Simulation summary

crystal, space group, system, method, remark, result, experimental value
α-PbO2-type tin dioxide (100), Pbcn, film thickness 9.5 Å, PBEsol, -, VBM depth below vacuum 8.0 eV, SnO2 (P42/mnm): ionisation energy = 7.9 eV (valence band maximum relative to vacuum)
InGaSbAs, P3m1, -, PET-MAD-S 1.6 (machine-learned potential), -, cell volume per atom 29 Å³/atom, -
manganese dioxide (MnO2), -, "thin (100)-oriented layer, thickness ~9 Å, S replacing the outermost O atoms", PBEsol, -, D(E) averaged from about 0.2 eV below to about 0.2 eV above E_F 0.283 states/eV per atom; spin polarisation of the electronic states near the Fermi level 52.63 %; maximum site-projected spin moment 2.797 μB, -
C49 titanium disilicide, Cmcm, -, PBE, -, E_f -0.6 eV per atom, "TiSi2 (orthorhombic, Fddd): formation enthalpy = -42.9 kcal/mol"
cuprite (cuprous oxide), -, "(111) slab, film thickness 5.0 Å", LDA, -, electron affinity (EA) 4.8 eV, "Cu2O (cuprite, Pn-3m): electron affinity = 3.3 eV (approximate)"
germanium telluride (GeTe), -, "thin (11-20)-oriented layer, thickness: approx. 13 Å", SCAN, -, electron affinity (EA) 4.2 eV, -
ordered WTe0.25Se1.75, -, 2D slab, LDA, -, average nearest-neighbour interatomic distance 2.536 Å; separation of the outermost nuclei along the surface normal 3.747 Å; lattice parameter a 6.506 Å; unit cell dimension b 11.81 Å; Te–neighbour distance averaged over the 3 closest atoms 2.766 Å; Se–neighbour distance averaged over the 3 closest atoms 2.543 Å, -
Al5P2As3, I-4m2, -, PBEsol, -, lattice parameter a 3.958 Å; unit-cell parameter c 27.96 Å; crystal density 3.197 g cm⁻³; average nearest-neighbour interatomic distance 2.412 Å; minimum interatomic distance 2.389 Å, -
Be2Cd2HgTe5, R3m, -, LDA, -, hole eff. mass (directional harmonic avg.) 0.155 m_e, -
hexagonal gallium phosphide (11-20), -, film thickness 7.7 Å, PBE, doubtful: it includes the strain energy of another functional's geometry, surface energy per unit area 0.7 J m⁻², "GaP (F-43m): surface energy = 1.5 J/m² (single crystal, (110) face, indentation bend fracture)"
TiO2, -, "(100) film, about 9 Å thick", HSE06, -, theoretical band gap 3.9 eV, -
Cd3Ag3In2, Fmmm, -, r2SCAN, -, D(E) averaged from about 0.4 eV below to about 0.4 eV above E_F 0.310 states/eV per atom; mixing energy relative to Ag3In and Cd3In in the Pm-3m structure 9.112 meV/atom, -